DFT results

Formula  Symmetry  System  Theory  Remark  Quadrupole coupling eQVzz/h of ⁷³Ge [MHz]
rutile GeO2  P42/mnm  Tc on Ge's site, charge +2, spin 1/2, about D2h symmetry, nucleus: Ge with 6 O at 1.85 to 1.99 Å, 3.5 Å from the atom with the most spin, mean of 4 alike  DD-PBE0 on HSE06 geometries  the sign means little, as η is near 1  -21.6